| crystal | space group | system | method | density of states within about 0.4 eV of the Fermi level [states/eV per atom] |
|---|---|---|---|---|
| C<sub>2</sub>CrMo | P6<sub>3</sub>/mmc | - | r2SCAN+rVV10 | 0.359 |
| C<sub>2</sub>INb<sub>3</sub> | P-3m1 | Vac<sub>C</sub> (q = 0) defect, 24 atoms per supercell | GGA-PBEsol | 0.435 |
| ordered Al<sub>0.25</sub>In<sub>0.5</sub>Ga<sub>0.25</sub>Te | I422 | - | GGA-PBEsol | 0.173 |
| NbS<sub>2</sub>Sn | P6<sub>3</sub>/mmc | - | revTPSS | 0.336 |
| IrO<sub>4</sub>Ti | Cmmm | - | GGA-PBE | 0.368 |
| hexagonal AlPdY | P-62m | - | r²SCAN | 0.636 |
| PtSeTe | P3m1 | - | r²SCAN | 0.292 |
| In2PSb | R3m | Cd substituting for In (next to 1 P and 3 Sb), 7.14% Cd | r²SCAN | 0.129 |
| ordered Si<sub>1.5</sub>Ge<sub>0.5</sub>C | Pmm2 | Vac<sub>Si</sub> (q = 0) defect (site 2 of 4), 24 atoms per supercell | GGA-PBE | 0.184 |
| N<sub>4</sub>Nb<sub>2</sub>TaZr | P-6m2 | Vac<sub>Zr</sub> (q = 0) defect, 32 atoms per supercell | GGA-PBEsol | 0.270 |
| ZrAl3-type Pd<sub>3</sub>Tl | I4/mmm | Pb<sub>Tl</sub> defect, x_Pb = 25% | rSCAN | 0.376 |
| TiSn2Se6 | R-3 | - | optB88-vdW | 0.462 |